Calculated properties

clean Ru(0001), reaction [C8H17O3P]H* + Hf(NMe2)4 → [C8H17O3P]Hf(NMe2)3* + HNMe2 (Hf(NMe2)4 = tetrakis(dimethylamido)hafnium) at a full inhibitor layer of octylphosphonic acid (bound by OctPO3H2 → PC8H18O3* + ½ H2; 5.7 per nm²), less one molecule per cell,, in-plane cell area 1.57 nm², pressure of the gas 10 Pa
functional: transition-state theory on rev-vdW-DF2//r2SCAN+rVV10
remark: not checked against measurements; a lower path may exist; from a constrained structure, not a true saddle; the final products' energy is unknown; the reference layer relaxed to a lower form; with estimated vibrations
log10 of the net rate per site in s⁻¹ at 150 °C, for this reaction in the absence of competing ones: -70.8
log10 of the net rate per site in s⁻¹ at 250 °C, for this reaction in the absence of competing ones: -58.5
log10 of the net rate per site in s⁻¹ at 350 °C, for this reaction in the absence of competing ones: -50.2

clean Cu(111), reaction Ru(PhEt)(Et-chd) → Ru(PhEt)* + Et-chd* (Ru(PhEt)(Et-chd) = (1-ethyl-1,4-cyclohexadiene)(ethylbenzene)ruthenium) at a full inhibitor layer of acetylacetone (enol) (bound by Hacac → C5H7O2* + ½ H2; 2.7 per nm²), in-plane cell area 1.48 nm², pressure of the gas 10 Pa
functional: transition-state theory on optB88-vdW//r2SCAN+rVV10
remark: not checked against measurements; a by-product's leaving isn't counted; a spectator ligand has slipped on or left its metal; an unconfirmed saddle; the inhibitors move aside, over an unknown barrier; with estimated vibrations
log10 of the net rate per site in s⁻¹ at 150 °C, for this reaction in the absence of competing ones: -18.4
log10 of the net rate per site in s⁻¹ at 250 °C, for this reaction in the absence of competing ones: -14.8
log10 of the net rate per site in s⁻¹ at 350 °C, for this reaction in the absence of competing ones: -12.3